compound & space group & method & ΔH_f [eV/atom] \\
\hline
HfTi2VO8 & No. 65 & GGA-PBEsol & -3.05 \\